O vacancy holding one H in amorphous In-Ge oxide (In:Ge = 5:1), EF at the conduction band edge, referenced to half the total energies of O2 and H2 by DFT-HSE06 (remark: a learned potential made the glass; not checked against measurements) -> std. dev. of formation energy over sites, q = +1 0.24 eV
interstitial H in amorphous In-Sn-Zn oxide (In:Sn:Zn = 4:1:1), Fermi level at the conduction band minimum, against ½H2 by DFT-HSE06 (remark: a learned potential made the glass; not checked against measurements; some of its traps are shallow in r2SCAN, and may ionise in a larger cell) -> std. dev. of formation energy over sites, q = -1 0.53 eV
O vacancy holding one H in amorphous In-Sn oxide (In:Sn = 5:1), EF at the conduction band edge, referenced to half the total energies of O2 and H2 by DFT-r2SCAN (remark: a learned potential made the glass; not checked against measurements) -> std. dev. of formation energy over sites, q = +1 0.46 eV
interstitial H in amorphous InGaZnO4 (cooled at 3 K/ps), Fermi level at the conduction band minimum, against ½H2 by DFT-r2SCAN (remark: a learned potential made the glass; not checked against measurements) -> std. dev. of formation energy over sites, q = +1 0.18 eV
V_O in a-In-Si-Zn-O (In:Si:Zn = 3:1:2), EF at the CBM, referenced to ½O2 by HSE06 (relaxed in HSE06) (remark: a learned potential made the glass; not checked against measurements) -> std. dev. of formation energy over sites, q = +2 0.63 eV
N on O's site in amorphous Ga-Zn oxide (Ga:Zn = 1:2), Fermi level at the conduction band minimum, against ½N2 and ½O2 by DD-PBE0 (remark: a learned potential made the glass; not checked against measurements, and a related check on crystals missed; a single hole may be bound too weakly) -> std. dev. of formation energy over sites, q = 0 0.21 eV
O-site vacancy in 1:1 In:Sn amorphous oxide (cation atomic ratio), EF at the CBM, referenced to ½O2 by DFT-r2SCAN (remark: a learned potential made the glass; not checked against measurements; some of its traps are shallow in r2SCAN, and may ionise in a larger cell) -> std. dev. of formation energy over sites, q = 0 0.53 eV
interstitial O in amorphous In2O3, Fermi level at the conduction band minimum, against ½O2 by HISS (remark: a learned potential made the glass; not checked against measurements, and a related check on crystals missed) -> std. dev. of formation energy over sites, q = -2 0.43 eV
O-site vacancy in 5:1 In:Ti amorphous oxide (cation atomic ratio), EF at the CBM, referenced to ½O2 by DFT-r2SCAN (remark: a learned potential made the glass; not checked against measurements; single trapped electrons weren't searched, and may be lower in hybrids) -> std. dev. of formation energy over sites, q = +2 0.49 eV
O vacancy holding one H in amorphous In-Sn oxide (In:Sn = 9:1), EF at the conduction band edge, referenced to half the total energies of O2 and H2 by DD-PBE0 (remark: a learned potential made the glass; not checked against measurements; some of its traps are shallow in r2SCAN, and may ionise in a larger cell; at some sites another trap is over 1 eV lower) -> std. dev. of formation energy over sites, q = -1 1.11 eV
interstitial chlorine in amorphous indium gallium oxide (In:Ga = 1:1), EF at the CBM, referenced to ½Cl2 by HSE06 (relaxed in HSE06) (remark: a learned potential made the glass; not checked against measurements) -> std. dev. of formation energy over sites, q = -1 0.30 eV
one F atom replacing one O atom in amorphous In-Ga-Zn oxide (In:Ga:Zn atomic ratio 1:3:2), EF at the conduction band edge, referenced to half the total energies of F2 and O2 by DFT-HSE06 (remark: a learned potential made the glass; not checked against measurements) -> std. dev. of formation energy over sites, q = +1 0.37 eV